underdense amorphous InGaZnO4 of density 5.24 g/cm³, In atom (neighbours O at 2.12, 2.13, 2.20, 2.22, 2.24 and 2.40 Å; nearest metal Zn at 3.06 Å; 4.86 Å from the defect) at an O vacancy (charge +1; the missing O was bonded to 2 In and 1 Zn; nearest metals In at 2.0 Å, In at 2.0 Å, Zn at 2.2 Å, Zn at 3.1 Å and Ga at 3.1 Å); LAK on r2SCAN geometries (remark: not checked against measurements; a learned potential made the glass; the isotropic part lacks core polarization; this form is never the stable one in HSE06); a_iso(¹¹⁵In) 91.0 MHz; ¹¹⁵In A-tensor principal value (smallest by absolute value) 89.0 MHz; ¹¹⁵In hyperfine coupling tensor principal component (intermediate in magnitude) 89.0 MHz; largest-magnitude principal value of the ¹¹⁵In hyperfine tensor 94.0 MHz